Computed values

formula & system & method & remark & E_B(C 1s) (adsorbate-free surface E_vac = 0, calibrated to one experimental line) [eV] \\
\hline
α-quartz SiO2(10-10) with 7.6 vicinal silanols per nm² & C atom (bonded to 3 H and Al; C-Al 1.95 Å) of intact adsorbed AlMe2Cl, coverage 0.76 per nm² & r2SCAN ΔSCF on r2SCAN+rVV10 geometries & its lab check passed, but had no case like this & 288.61 \\